| formula | symmetry | case | theory | remark | formation energy (charge +3, Fermi level at VBM) [eV] | formation energy (charge +2, Fermi level at VBM) [eV] | formation energy (charge +1, Fermi level at VBM) [eV] | formation energy (charge 0, Fermi level at VBM) [eV] | formation energy (charge -1, Fermi level at VBM) [eV] | formation energy (charge -2, Fermi level at VBM) [eV] |
|---|---|---|---|---|---|---|---|---|---|---|
| CdSiAsP | I2₁2₁2₁ | V_P defect, under the most favorable growth conditions for the defect | r²SCAN with HSE06 band edges | further charges may be stable | 1.46 | 1.64 | 1.77 | 2.35 | 3.16 | 4.74 |